We ran LAK on r2SCAN geometries on an O atom (bonded to 2 In, 1 Ga and 1 Zn; 3.89 Å from the defect) at interstitial H (charge -1; as H on metal; nearest metals In at 1.9 Å, In at 2.0 Å, Ga at 3.0 Å, Ga at 3.2 Å and In at 3.4 Å) in In-Ga-Zn oxide (amorphous, 2:3:1 metal atomic ratio) (remark: such values missed their lab check; a learned potential made the glass; the structure isn't a minimum in HSE06; usually not the lowest form at this charge; the sign means little, as η is near 1) and found that its C_Q(¹⁷O) is -1.42 MHz.
When W on the Hf site neighboring Ca on the Hf site in monoclinic HfO₂ (P2₁/c) (charge +1, spin 1/2, about C1 symmetry, nucleus: Hf with 7 O at 2.04 to 2.23 Å, 2.22 Å from the atom with the most spin) is calculated with DFT-HSE06 (remark: this charge is never the stable one; the isotropic part lacks core polarization), the smallest-magnitude principal value of the ¹⁷⁷Hf hyperfine tensor is -13.9 MHz, the intermediate-magnitude principal value of the ¹⁷⁷Hf hyperfine tensor is -14.7 MHz and the ¹⁷⁷Hf HFC principal value Aii (greatest in magnitude) is -16.3 MHz.
When randomly placed Mn atoms on Cu sites in Cu (Fm-3m) (2.9 per 100 lattice sites, begun with parallel moments, atoms at rest, averaged over directions, two spin channels in parallel) is calculated with PBEsol + Kubo-Greenwood (remark: over 15% unsure, as the sampled cells differ; spin mixing could raise it severalfold; functionals differ widely on it; from only two cells), the ρ_res is 2.0 μΩ-cm and the residual resistivity per unit defect concentration is 0.69 μΩ cm per % of sites.
When the reaction OH* + H2S → SH* + H2O (surface group's replacement) on hydroxylated rutile SnO₂(110) with terminal OH at 4.7 nm⁻² and bridging OH at 4.7 nm⁻² (1.29 nm² cell) is calculated with transition-state theory on rev-vdW-DF2//r2SCAN+rVV10 (remark: not checked against measurements; sensitive to the slab's thickness), the log10 of the rate coefficient in s⁻¹ for crossing the barrier out of the adsorbed state at 300 °C is 2.2 and the log10 of the rate coefficient in s⁻¹ for crossing the barrier out of the adsorbed state at 400 °C is 3.6.
We ran r2SCAN + T-matrix and Boltzmann transport on Na on C's site in 4H-SiC (P63mc) (4H polytype, hexagonal (h) C site, charge +2, 1 unpaired electron, Na relaxed off the site, like an interstitial beside a vacancy, no free-carrier scattering, averaged over directions) (remark: this method missed its lab check on dopants that give free carriers; the defect's scattering is probably a little low; leaves out scattering by the defect's spin or reorientation; may not be converged in the phonon mesh) and found that its defect concentration at which κ_latt(300 K) is 10% below its defect-free value is 2.2e+18 cm^-3 and its defect concentration at which κ_latt(300 K) is 50% below its defect-free value is 3.8e+19 cm^-3.
When the reaction Si-O + H2S → Si-SH + H-O of one molecule with one Si-O bond in amorphous La2Si2O7 (at one typical bond) is calculated with r2SCAN+rVV10 (remark: barely checked against measurements; a learned potential made the glass; probably about 0.2 eV too low, to judge by coupled cluster on molecules; the search is unsure in glasses with a metal; many such bonds gave no path; a higher saddle may lie on the way; includes the molecule's move from another atom, where it may react more easily), the Ea (from the molecule's lowest state next to the bond) is 1.01 eV.
We ran ωB97M-V/SMD//B3LYP-D4 on the aqueous cleavage of the Ge-Si bond of Ge(OH)2-Si on an edge of a ten-atom cage cut from silicon and capped with H, as on a (100) face, with Si elsewhere (a cluster model of SiGe) by HF2⁻ (3 further explicit waters, etchant at 1 mol/L, associative path) (remark: this method missed its lab check; the change with temperature is unreliable; ωB97M-V's barriers for Ge and SiGe are far above those from measured etch rates) and found that its activation free energy at 80 °C (largest rise from the reactants or any earlier minimum) is 134.0 kJ/mol and its base-10 logarithm of the per-bond Eyring rate in s⁻¹ at 80 °C and an etchant concentration of 1 mol L⁻¹ is -7.0.
We ran r2SCAN+rVV10 on an isolated Mo adatom on Al(111) with 25% Cu in the top layer (remark: this method missed its lab check on metal adatoms; functionals disagree on its spin; the added element's arrangement is assumed; one such structure, met by chance) and found that its Ead from the free atom, after surface incorporation or rearrangement is -5.712 eV.
When F absorbed interstitially just beneath the NiSi(010) surface with Ni/Si termination (axes b < a < c, the most weakly bound atom of an adsorbed layer of 5.2 F atoms/nm² (3 per cell), with the others left on the surface, most stable site up to 2.15 Å deep) is calculated with BEEF-vdW on rescaled rev-vdW-DF2 geometries (remark: the same calculation in rev-vdW-DF2 missed its lab check on pure metals; a host atom moved far off its site; metastable, as a structure with a displaced host atom lies lower), the energy relative to the F adatom is 3.81 eV.
We ran r2SCAN on HSE06 geometries on N on the O site neighboring F on the O site in bixbyite Y₂O₃ (charge +1, spin 1/2, about C1 symmetry, nucleus: O with 4 Y at 2.26 to 2.35 Å, 3.02 Å from the atom with the most spin) (remark: in a test radical the isotropic part was over 25% off the all-electron value) and found that its isotropic ¹⁷O HFCC is -12.3 MHz and its ¹⁷O anisotropic HFCC A_aniso (A∥ = A_iso + 2A_aniso) is -6.48 MHz.
When Hf on the Zr site neighboring Cl on the O site in monoclinic ZrO₂ (charge 0, spin 1/2, on the O site with 3 Zr at a mean 2.09 Å, about C1 symmetry, nucleus: Zr with 7 O at 2.06 to 2.29 Å, 5.58 Å from the atom with the most spin) is calculated with DFT-HSE06, the site spin magnetisation (Voronoi-cell integration) is 0.004 electrons, the atomic s spin population ρs (PAW sphere) is 0.001 electrons and the Nd↑ − Nd↓ in the atom's PAW sphere is 0.003 electrons.
When SiHI/HfSi(210) (Si termination, lattice parameters b < c < a) is calculated with r2SCAN+rVV10//rev-vdW-DF2 (remark: the same calculation in rev-vdW-DF2 missed its lab check), the formation energy E_f with respect to gaseous SiH₄, HI and H₂ is -2.00 eV.
We ran DFT-r2SCAN on Cd on the Ti site in tetragonal SrTiO₃ (net spin 1 μB at charge +1 and 0 μB at charge 0, in a metastable form at charge 0) (remark: one charge would lose its carrier to a band; depends on the cell's size; may include a distortion of the host itself; such energies were too low in their lab check) and found that its vertical emission energy for recombination of a conduction band electron with the defect in charge state +1 is 1.30 eV and its E_opt (vertical), hole photoionization to the valence band from charge +1 is 1.00 eV.
When an extra Rh atom in amorphous HfAl2O5 (charge 0, mean over cells' lowest sites) is calculated with PBEsol on r2SCAN geometries (remark: not checked against measurements; a learned potential made the glass; the glass settled further in some cells), the E_sol vs. bulk Rh is 3.04 eV and the E_sol (ref. free Rh atom) is -3.64 eV.
When an ordered monolayer of the alkyne C14H26 (R-C≡CH → RCC* + ½ H2, R = dodecyl) on Au(111) (clean surface) is calculated with optB88-vdW on rev-vdW-DF2 geometries (remark: not checked against measurements; without the herringbone reconstruction; a small difference, which magnifies errors), the ΔE per added molecule (3.92 → 4.58 molecules/nm², ΔE < 0 favorable) is -1.2 eV and the ΔE per added molecule (4.58 → 5.49 molecules/nm², ΔE < 0 favorable) is -1.1 eV.
We ran r2SCAN+rVV10 on the removal of one surface atom as TaCl3(g) on initially bare Ta(110), after adsorbing 3.3 Cl per nm² (0.92 nm² cell) (remark: not checked against measurements; an upper bound) and found that its ΔE_rem (minimum over sites found, any ligands supplied by the surface) is 9.98 eV.